Simulation summary

crystal & system & functional & remark & result \\
\hline
surface reaction IrO(ads) → Ir(ads) + O(ads) on Ir(100) & - & harmonic transition-state theory on RPBE//rev-vdW-DF2 & a much lower path may exist & decadic logarithm of the forward rate coefficient in s⁻¹ at 200 °C -8.4; decadic logarithm of the forward rate coefficient in s⁻¹ at 300 °C -4.7; decadic logarithm of the forward rate coefficient in s⁻¹ at 400 °C -2.1; log10(k$_{rev}$/s⁻¹) at 300 °C, per site at unit coverages 5.7 \\
reaction Rh(acac)(cod)* → Rh(CH3C(O)CHC(CH2)O)(cod)* + H* on Rh(111) precovered with 5.7 CO per nm² & 1.57 nm² cell, acac: acetylacetonate, cod: 1,5-cyclooctadiene & harmonic transition-state theory on r²SCAN+rVV10//rev-vdW-DF2 & the same calculation in rev-vdW-DF2 missed its lab check on clean surfaces' barriers; the slab's lower magnetic state isn't used; may be too fast, as any rise to the separated fragments isn't counted & decadic logarithm of the forward rate coefficient in s⁻¹ at 200 °C 10.0; decadic logarithm of the forward rate coefficient in s⁻¹ at 300 °C 10.5; decadic logarithm of the forward rate coefficient in s⁻¹ at 400 °C 10.9 \\
*N$_{2}$O → *N$_{2}$ + *O on PF$_{3}$*-precovered Ru(0001), 2.9 PF$_{3}$* nm⁻² & 1.02 nm² surface supercell & harmonic transition-state theory on optB88-vdW//rev-vdW-DF2 & the same calculation in rev-vdW-DF2 missed its lab check on clean surfaces' barriers & decadic logarithm of the forward rate coefficient in s⁻¹ at 200 °C 11.6; decadic logarithm of the forward rate coefficient in s⁻¹ at 300 °C 11.8; decadic logarithm of the forward rate coefficient in s⁻¹ at 400 °C 12.0; log10(k$_{rev}$/s⁻¹) at 300 °C, per site at unit coverages -15.2; log10 of the reactive sticking probability at 300 °C, assuming no blocking by the layer 0.0 \\
reaction Ni(EtCp)2* → Ni(cyclo[C(CHCH3)CHCHCHCH])(EtCp)* + H* on Al/Ni-terminated NiAl(110) precovered with 2.4 (EtCp) per nm² & 1.64 nm² surface supercell & harmonic transition-state theory on rev-vdW-DF2 & this method missed its lab check on clean surfaces' barriers; the barrier may be too high, as the path starts above the reactants' lowest state; the layer rearranges into a higher form than its reference, and a lower one may exist; the search may have missed a lower arrangement of the layer; may be too fast, as any rise to the separated fragments isn't counted & decadic logarithm of the forward rate coefficient in s⁻¹ at 200 °C -3.2; decadic logarithm of the forward rate coefficient in s⁻¹ at 300 °C -0.5; decadic logarithm of the forward rate coefficient in s⁻¹ at 400 °C 1.4; log10 of the reactive sticking probability at 300 °C, assuming no blocking by the layer -12.2 \\
reaction Zr(C2H4)CpCl2* → ZrCpCl2* + C2H4* on Al-terminated D023-ZrAl3(110) & - & harmonic transition-state theory on RPBE//rev-vdW-DF2 & - & decadic logarithm of the forward rate coefficient in s⁻¹ at 200 °C 12.4; decadic logarithm of the forward rate coefficient in s⁻¹ at 300 °C 12.5; decadic logarithm of the forward rate coefficient in s⁻¹ at 400 °C 12.5; log10(k$_{rev}$/s⁻¹) at 300 °C, per site at unit coverages 6.0 \\
*MoO$_{2}$Br$_{2}$ → *MoOBr$_{2}$ + *O on NH*-precovered Mo(321), 12.6 NH* nm⁻² & 1.11 nm² surface supercell & harmonic transition-state theory on r²SCAN+rVV10//rev-vdW-DF2 & the same calculation in rev-vdW-DF2 missed its lab check on clean surfaces' barriers; it may split as it lands; a ligand has nearly left the adsorbed molecule; the barrier may be far too high, as the top wasn't joined to the reactant; no saddle, as the path falls straight to the products; may be too fast, as any rise to the separated fragments isn't counted & decadic logarithm of the forward rate coefficient in s⁻¹ at 200 °C 4.1; decadic logarithm of the forward rate coefficient in s⁻¹ at 300 °C 5.5; decadic logarithm of the forward rate coefficient in s⁻¹ at 400 °C 6.5 \\
reaction SiH2I2* → SiH2I* + I* on Si-terminated C54-TiSi2(111) precovered with 3.9 (Cp) per nm² & 1.82 nm² surface supercell & harmonic transition-state theory on RPBE//rev-vdW-DF2 & an adsorbed state may be short-lived; it may split as it lands; the layer has a lower arrangement that the search missed; the barrier may be far too high, as the top wasn't joined to the reactant; no saddle, as the path falls straight to the products; the reactant is unbound in this method, so this means little & decadic logarithm of the forward rate coefficient in s⁻¹ at 200 °C -8.7; decadic logarithm of the forward rate coefficient in s⁻¹ at 300 °C -5.2; decadic logarithm of the forward rate coefficient in s⁻¹ at 400 °C -2.7 \\
the reaction CH3C(CH2)CH3* → CH3C(CH2)CH2* + H* on Al/Cu-terminated θ-CuAl2(101) & - & harmonic transition-state theory on rev-vdW-DF2 & this method missed its lab check on barriers & decadic logarithm of the forward rate coefficient in s⁻¹ at 200 °C 7.1; decadic logarithm of the forward rate coefficient in s⁻¹ at 300 °C 8.0; decadic logarithm of the forward rate coefficient in s⁻¹ at 400 °C 8.6; log10 γ at 300 °C, γ = reaction probability per gas-surface collision -4.0 \\
reaction Al(CH3CH(CH2)CH3)2(acac)* → Al(CH3CH(CH2)CH3)2* + acac* on Al/Cu-terminated η2-CuAl(001) (axes b < c < a) & acac: acetylacetonate & harmonic transition-state theory on r²SCAN+rVV10//rev-vdW-DF2 & the same calculation in rev-vdW-DF2 missed its lab check on barriers; only an estimate, as no saddle converged & decadic logarithm of the forward rate coefficient in s⁻¹ at 200 °C -2.8; decadic logarithm of the forward rate coefficient in s⁻¹ at 300 °C 0.1; decadic logarithm of the forward rate coefficient in s⁻¹ at 400 °C 2.2; log10(k$_{rev}$/s⁻¹) at 300 °C, per site at unit coverages 5.2; log10 γ at 300 °C, γ = reaction probability per gas-surface collision 0.0 \\
RuH$_{2}$(PF$_{3}$)$_{3}$(a) → RuH(PF$_{3}$)$_{3}$(a) + H(a) on RuAl(110)-Al/Ru & - & harmonic transition-state theory on r²SCAN+rVV10//rev-vdW-DF2 & the same calculation in rev-vdW-DF2 missed its lab check on barriers; the slab's lower magnetic state isn't used & decadic logarithm of the forward rate coefficient in s⁻¹ at 200 °C 13.0; decadic logarithm of the forward rate coefficient in s⁻¹ at 300 °C 13.1; decadic logarithm of the forward rate coefficient in s⁻¹ at 400 °C 13.1; log10(k$_{rev}$/s⁻¹) at 300 °C, per site at unit coverages 10.1 \\
surface step SiHN(C(CH$_{3}$)(NCH(CH$_{3}$)$_{2}$))(CH(CH$_{3}$)$_{2}$)* → H* + SiN(C(CH$_{3}$)(NCH(CH$_{3}$)$_{2}$))(CH(CH$_{3}$)$_{2}$)* on Ni/Si-terminated NiSi (010) (cell setting b < a < c) & - & harmonic transition-state theory on r²SCAN+rVV10//rev-vdW-DF2 & the same calculation in rev-vdW-DF2 missed its lab check on barriers & decadic logarithm of the forward rate coefficient in s⁻¹ at 200 °C 8.1; decadic logarithm of the forward rate coefficient in s⁻¹ at 300 °C 9.0; decadic logarithm of the forward rate coefficient in s⁻¹ at 400 °C 9.6 \\
surface reaction MoOCl$_{4}$_ad → MoOCl$_{3}$_ad + Cl_ad on Si-terminated Mo$_{3}$Si(110) in the presence of 5.2 coadsorbed I per nm² & 1.35 nm² surface supercell & harmonic transition-state theory on rev-vdW-DF2 & this method missed its lab check on clean surfaces' barriers; only an estimate, as no saddle converged; may be too fast, as any rise to the separated fragments isn't counted & decadic logarithm of the forward rate coefficient in s⁻¹ at 200 °C 6.9; decadic logarithm of the forward rate coefficient in s⁻¹ at 300 °C 7.9; decadic logarithm of the forward rate coefficient in s⁻¹ at 400 °C 8.6 \\
reaction HfHCpN* → HfHN* + (Cp)* on Hf/N-terminated HfN(100) & - & harmonic transition-state theory on RPBE//rev-vdW-DF2 & DFT didn't follow the whole path & decadic logarithm of the forward rate coefficient in s⁻¹ at 200 °C -4.0; decadic logarithm of the forward rate coefficient in s⁻¹ at 300 °C -1.0; decadic logarithm of the forward rate coefficient in s⁻¹ at 400 °C 1.0; log10(k$_{rev}$/s⁻¹) at 300 °C, per site at unit coverages 7.9 \\
reaction cyclo[CCCHCHCH]* → CHCHCCCH* on Co/Si-terminated CoSi$_{2}$(110) & - & harmonic transition-state theory on rev-vdW-DF2 & this method missed its lab check on barriers; the surface itself rearranges; the barrier may be far too high, as the path may not begin at the reactant's lowest pose & decadic logarithm of the forward rate coefficient in s⁻¹ at 200 °C -5.6; decadic logarithm of the forward rate coefficient in s⁻¹ at 300 °C -2.2; decadic logarithm of the forward rate coefficient in s⁻¹ at 400 °C 0.2; lg(k$_{rev}$/s⁻¹) at 300 °C 2.4 \\
the reaction Ta(CH3)3Cl2* → Ta(CH2)(CH3)2Cl2* + H* on Al-terminated Al3Ta(110) precovered with 3.6 CH3CH(CH2)CH3 per nm² & 1.4 nm² cell & harmonic transition-state theory on r²SCAN+rVV10//rev-vdW-DF2 & the same calculation in rev-vdW-DF2 missed its lab check on clean surfaces' barriers; the layer rearranges into a higher form than its reference, and a lower one may exist; may be too fast, as any rise to the separated fragments isn't counted & decadic logarithm of the forward rate coefficient in s⁻¹ at 200 °C -3.7; decadic logarithm of the forward rate coefficient in s⁻¹ at 300 °C -1.1; decadic logarithm of the forward rate coefficient in s⁻¹ at 400 °C 0.7; log10 of the reactive sticking probability at 300 °C, assuming no blocking by the layer -14.6 \\